an isolated pair of neutral S and Rb atoms, lowest electronic state found
functional: scalar-relativistic r2SCAN
energy of the next electron configuration found above the lowest at 1 Å separation: 0.76 eV
energy of the next electron configuration found above the lowest at 1.1 Å separation: 0.22 eV
energy of the next electron configuration found above the lowest at 1.2 Å separation: 0.84 eV
energy of the next electron configuration found above the lowest at 2.4 Å separation: 0.47 eV

isolated system of one neutral hydrogen atom and one neutral iridium atom, lowest electronic state found
functional: scalar-relativistic r2SCAN
energy of the next electron configuration found above the lowest at 1.3 Å separation: 0.29 eV